{"compound": "Cu2ZnGeTe2S2", "space_group": "Pmn2_1, orthorhombic", "method": "r2SCAN+rVV10", "formation energy from the elements [eV/atom]": -0.4}
{"compound": "Cu2CdSnTe2S2", "space_group": "C2, monoclinic", "method": "r2SCAN+rVV10", "formation energy from the elements [eV/atom]": -0.4}
{"compound": "Fe4RhGe", "space_group": "P4/mmm, tetragonal", "method": "r2SCAN", "remark": "the magnetic order is undecided", "total magnetic moment per atom [Bohr magnetons per atom]": 0.0}
{"compound": "PdGe2", "space_group": "Pnnm, orthorhombic", "system": "(1 0 1) slab", "method": "r2SCAN+rVV10", "γ_surf [J/m²]": 1.1}
{"compound": "Zr6Tc5Au", "space_group": "Immm", "method": "r2SCAN", "theoretical density [g/cm3]": 9.52, "E_compound − E_competing phases [meV atom⁻¹]": -19, "cohesive energy (E_coh) [eV/atom]": 6.22, "density of states at the Fermi level [per eV per atom]": 0.52}
{"compound": "CrZrSbO6", "space_group": "P4_2nm, tetragonal", "method": "r2SCAN+U, with HSE06's ε∞", "maximum longitudinal piezoelectric voltage coefficient [mV m/N]": 13.6, "largest squared coupling factor of the longitudinal thickness mode [%]": 0.4, "maximum thickness-shear mode (TSM) coupling k² [%]": 1.3, "maximum energy harvesting figure of merit e31,f²/ε [GPa]": 2.4}
{"compound": "SrY2Se4", "space_group": "Pnma, orthorhombic", "method": "r2SCAN", "rigidity modulus [GPa]": 28, "modulus of elasticity [GPa]": 72}
{"compound": "β-TeO3", "method": "r2SCAN+rVV10", "rigidity modulus [GPa]": 117, "modulus of elasticity [GPa]": 265}
{"compound": "monoclinic KGdW2O8", "method": "r2SCAN+U", "remark": "the magnetic order is undecided", "maximum magnetic moment on an individual atom [μ_B]": 6.87, "net magnetization [T]": 0.00, "FM stabilisation energy against the most favourable competing order [meV per magnetic atom]": 0.0}
{"compound": "ordered Ga0.25Al0.75P", "space_group": "P-43m, cubic", "method": "ensemble Monte Carlo (on r2SCAN's valleys corrected by HSE06)", "relative decrease in electron velocity between the peak-velocity field and twice that field [%]": 18, "electron vd,max [10⁷ cm/s]": 1.41, "field E at which electron vd reaches 90% of v_max [kV/cm]": 83, "μe along the field (Monte Carlo) [cm2/V·s]": 470, "mean electron energy ⟨E⟩ (F = 100 kV/cm) [eV]": 0.173, "average electron velocity over the first 50 nm at 100 kV/cm [10⁷ cm/s]": 1.31}
{"compound": "PbB4O7", "space_group": "Pmn21", "method": "HSE06", "calculated band gap [eV]": 5.7}
{"compound": "NiMnO2(OH)", "space_group": "Cmc2_1, orthorhombic", "method": "r2SCAN, with HSE06's ε∞", "ω_max(Γ) with LO–TO splitting [1/cm]": 3037}